r²SCAN+rVV10 run on Ba2FeSbSe5 (Pnma) finished: bulk-to-shear modulus ratio = 1.78, longitudinal sound velocity = 3.19 km/s, shear sound velocity = 1.81 km/s, mean sound speed = 2.01 km/s, Θ_D = 194 K, minimum lattice thermal conductivity κ_min = 0.40 W/m·K
r²SCAN run on silver magnesium indium sulfide (AgMg2InS4) (Cm) finished: bulk-to-shear modulus ratio = 3.21, longitudinal sound velocity = 4.72 km/s, shear sound velocity = 2.21 km/s, mean sound speed = 2.49 km/s, Θ_D = 259 K, minimum lattice thermal conductivity κ_min = 0.62 W/m·K